We ran r²SCAN on a Hᵢ center in FeNi₁₂OsZn₂ [P4/mmm] and found that its binding energy of a single interstitial H atom is -0.09 eV, its volume occupied by a single inserted H atom is 1.7 Å^3, its total magnetic moment of the cell with one extra H atom relative to the pristine cell is -0.83 μ_B and its drop in the cell's total magnetization with one H atom added is 0.83 μ_B.